hafnium nickel tin half-Heusler | r2SCAN | mass per unit volume 10.53 g cm⁻³ | energy relative to the most stable decomposition products -199 meV per atom | cohesion energy 5.44 eV per atom; vs experimental value: density 10.5 g/cm³ (AgAsMg type, powder, X-ray density)